* CoO₃Zr (R3c, no. 161), fixed MnZrO₃ cell: PBE+U magnetic moment 0.0 μ_B/atom
* CoMnNi₂ (Pmmm, no. 47), uniaxially strained by -3% along [001]: WC magnetic moment 0.0 μ_B/atom
* V2NbMoO8 (Pm): DFT-PBE magnetic moment 0.3 μ_B/atom
* AsO₈PV₂ (I4̄, no. 82), fixed Al₂AsPO₈ cell: PBEsol+U magnetic moment 0.3 μ_B/atom
* CoPd (P6̄m2, no. 187): DFT-PBEsol magnetic moment 1.1 μ_B/atom [expt.: CoPd (Fm-3m): saturation moment per atom = 1.16 μB (extrapolated to 0 K and infinite field, magnetic induction)]
* Co₂FeNi (Cmmm, no. 65): DFT-r2SCAN magnetic moment 1.8 μ_B/atom
* Ni₁₅Si₄V (P4/mmm, no. 123): DFT-PBE magnetic moment 0.0 μ_B/atom
* B2 AlFe: DFT-r2SCAN magnetic moment 0.4 μ_B/atom
* CrF₆LiSr (P3̄1c, no. 163): PBE+U magnetic moment 0.3 μ_B/atom
* Ba₂O₆SrV₂ (I4/mmm, no. 139): PBE+U magnetic moment 0.0 μ_B/atom
* CoCuNi₂ (P6̄m2, no. 187): DFT-PBEsol magnetic moment 0.7 μ_B/atom
* F₅FeNaRb₂ (P4/mbm, no. 127): PBE+U magnetic moment 0.4 μ_B/atom